Calculated properties

formula	system	theory	remark	infrared intensity (per cell, summed over both in-plane directions) [km/mol]
α-cristobalite SiO2(101) surface with 4.9 single silanol groups per nm²	band of the bend of OH bonded to Si (the lower in wavenumber of 2 such; 2 modes per cell) at the reacting site before the step Al-O-H* + HfCl4 → Al-O-HfCl3* + HCl (earlier: AlMe3 monomer binds at O-H and loses Me as CH4, then H2O replaces the grafted group's Me with OH, releasing CH4 (twice)), 1.6 nm² cell	PBEsol	not checked against measurements; less sure, as it couples to atoms that were held; rough, from few k-points	520